Formula; Space group; Theory; Bulk modulus K [GPa]
Al₂HfO₅; Cmcm, no. 63; r2SCAN meta-GGA; 178
La₂Zr₂O₅S₂; I4/mmm, no. 139; r2SCAN meta-GGA; 128